First-principles data

| Compound | Space group | Case | Theory | Result |
|---|---|---|---|---|
| calcium selenite | P21/c, monoclinic | (010) biaxial strain, ε = +1.5% | MACE-MPA-0 (machine-learned potential) | E(ε) − E(0) 1.829 meV per atom; average in-plane stress (tensile positive) 1.254 GPa |
| alpha-gallia | R-3c, rhombohedral | +2.25% shear deformation between [0001] and [11-20] | PET-OMAD-S (machine-learned potential) | E(ε) − E(0) 1.250 meV per atom; shearing stress (τ) 1.807 GPa |
| niobium diarsenide | C2/m, monoclinic | (001) biaxial strain, ε = +1.2% | r2SCAN | E(ε) − E(0) 4.350 meV per atom; average in-plane stress (tensile positive) 3.306 GPa |
| Mo3W4 | I4/mmm, tetragonal | uniaxially strained by +2% along [110], zero transverse strain | PET-MAD-S 1.6 (machine-learned potential) | E(ε) − E(0) 6.662 meV per atom; applied uniaxial stress (σ > 0 for tension) 6.752 GPa |
| AlAs6BGa4 | P3m1, trigonal | (11-20) biaxial strain, ε_∥ = +2%, ε_⊥ = 0 | PBEsol | E(ε) − E(0) 9.411 meV per atom; average in-plane stress (tensile positive) 3.411 GPa |
| AsGeSe | Pnna, orthorhombic | (001) biaxial strain, ε = +1.5% | r²SCAN+D3(BJ) | E(ε) − E(0) 3.308 meV per atom; average in-plane stress (tensile positive) 1.391 GPa |
| chalcopyrite cadmium tin diphosphide | - | (001) biaxial strain, ε = +3% | PBEsol | E(ε) − E(0) 9.378 meV per atom; average in-plane stress (tensile positive) 2.227 GPa |
| Hf5TiRh8In2 | P2/m | -1.2% biaxial strain in the (100) plane | PET-OMAD-S (machine-learned potential) | E(ε) − E(0) 3.754 meV per atom; average in-plane stress (tensile positive) -3.038 GPa |